DFT results

CaMg4Hf in P-6m2; GGA-PBE; formation enthalpy: 0.1 eV/atom
K2WBr3Cl3 in Fmm2; PET-OMat-S (machine-learned potential); formation enthalpy: -1.4 eV/atom
BGSe in Pc; PBE+D4 (remark: doubtful: it includes the strain energy of another functional's geometry); formation enthalpy: -0.9 eV/atom
Cs<sub>3</sub>KCl<sub>4</sub> (cesium potassium chloride) in Pm-3m; rSCAN (remark: doubtful: it includes the strain energy of another functional's geometry); formation enthalpy: -2.2 eV/atom
half-Heusler LuPtBi; LDA; formation enthalpy: -1.0 eV/atom
Fe2PtNi9 in P4/mmm; LDA (remark: doubtful: it includes the strain energy of another functional's geometry); formation enthalpy: -0.1 eV/atom
intermetallic GdCo<sub>2</sub>Ni<sub>3</sub> in Cmmm; PET-OMat-S (machine-learned potential) (remark: not the ground state); formation enthalpy: -0.2 eV/atom
HfZrN<sub>2</sub>O in Cm; MACE-MPA-0+D3(BJ) (machine-learned potential); formation enthalpy: -2.3 eV/atom
Ca4SiI3Br in P-43m; PET-OMAD-S (machine-learned potential); formation enthalpy: -1.1 eV/atom
NbWS<sub>2</sub>Se<sub>2</sub> in Cm; PET-OMAD-S (machine-learned potential) (remark: doubtful: it includes the strain energy of another functional's geometry); formation enthalpy: -0.9 eV/atom
SnSiO<sub>4</sub> in Cmmm; r²SCAN; formation enthalpy: -2.3 eV/atom
cubic rubidium hexaiodostannate; PET-MAD-S 1.6 (machine-learned potential); formation enthalpy: -1.2 eV/atom
chernovite-(Y) (yttrium arsenate); GGA-PBEsol; formation enthalpy: -2.5 eV/atom
Ba<sub>4</sub>Zn<sub>2</sub>Bi<sub>3</sub>Sb (barium zinc bismuth antimonide) in Cm; GGA-PBE; formation enthalpy: -0.8 eV/atom
Cs2LaYZn2Te6 in C2/m; PET-MAD-S 1.6 (machine-learned potential); formation enthalpy: -1.4 eV/atom
WMo<sub>2</sub>N<sub>3</sub> (tungsten molybdenum nitride) in P-6m2; GGA-PBEsol; formation enthalpy: -0.5 eV/atom
SnP<sub>2</sub>S<sub>6</sub> in R3, isolated sheet, number of layers: 1; optB88-vdW (remark: doubtful: it includes the strain energy of another functional's geometry); formation enthalpy: -0.3 eV/atom
Mg<sub>2</sub>SnGeO<sub>6</sub> in R3; GGA-PBEsol (remark: doubtful: it includes the strain energy of another functional's geometry); formation enthalpy: -2.2 eV/atom
MgSnGe<sub>4</sub>O<sub>6</sub> in Pmm2; rVV10; formation enthalpy: -1.5 eV/atom
MgZnGe<sub>2</sub>O<sub>6</sub> in R3; GGA-PBE; formation enthalpy: -1.8 eV/atom
LiScS<sub>2</sub> (lithium scandium sulfide) in R-3m; GGA-PBEsol (remark: doubtful: it includes the strain energy of another functional's geometry); formation enthalpy: -1.8 eV/atom
Hg<sub>4</sub>Te<sub>3</sub>Se in P-43m; GGA-PBE; formation enthalpy: -0.2 eV/atom
In2Ga2AsN3 in Fmm2; SevenNet-0 (machine-learned potential); formation enthalpy: 0.0 eV/atom
FePdSi<sub>4</sub> (iron palladium silicide) in R-3m; GGA-PBEsol; formation enthalpy: -0.4 eV/atom